DFT results

Calculations on the interstitial-interstitial H–O complex in cubic Nb (niobium metal) (Im-3m) (108-site supercell, 3.74 Å apart, sharing 1 host neighbour, H beside 4 Nb, O beside 6 Nb) with PBEsol on rescaled r2SCAN geometries (remark: not checked against measurements) yield an E_bind (> 0 attractive, < 0 repulsive) of 0.012 eV.